| formula | functional | remark | result |
|---|---|---|---|
| Ge0.15Sb0.23Se0.62 glass | r2SCAN with HSE06's shift | a learned potential made the glass | refractive index at 1550 nm 2.845 |
| Ge0.4Te0.55Se0.05 glass | r2SCAN with HSE06's shift | a learned potential made the glass; this method failed a lab check: Tauc gap, between like materials | calculated Tauc gap 0.428 eV |